* TaNb$_3$C$_3$ (R3m), +1.5% biaxial strain in the (0001) plane, indexed on the ordered cell: r²SCAN+SOC density of states within about 0.4 eV of the Fermi level 0.355 states/eV per atom